Simulation summary

The reaction Co(C5H5)* + H2 → CoH* + CpH on amorphous Si3N4 with 4.3 NH2 and 4.3 NH per nm², carrying the product of N-H* + CoCp2 → N-Co(C5H5)* + CpH (1.16 nm² periodic slab model) was studied in r2SCAN+rVV10 (remark: its edge-sharing tetrahedra may be unusually reactive; one patch of a glass that a learned potential made; the precursor's own reaction is doubtful; the reference surface relaxed to a lower form; the slab has a lower form), where its length of the new Co-H bond in the product equals 1.50 Å.

The reaction Co(C5H5)* + H2 → CoH* + CpH on amorphous Al$_{2}$O$_{3}$ with 7.2 OH per nm² after the reaction O-H* + CoCp2 → O-Co(C$_{5}$H$_{5}$)* + CpH (1.11 nm² periodic slab model) was studied in r2SCAN+rVV10 (remark: its electronic state is in doubt; one patch of a glass that a learned potential made; the precursor's own reaction is doubtful; the reference surface isn't in its lowest form; the reference surface relaxed to a lower form; the slab has a lower form; the surface rearranged as it relaxed), where its length of the new Co-H bond in the product equals 1.57 Å.